{"compound": "near-interfacial V_O defect containing 2 added F atoms, a-Al₂O₃ on a-In₃GaZn₂O₈", "system": "6.7 Å into the amorphous In3GaZn2O8 from interface 2", "method": "HISS", "remark": "one site in one model; shallow levels aren't counted", "equilibrium charge state over the entire bandgap of amorphous In₃GaZn₂O₈ [e]": 0.00}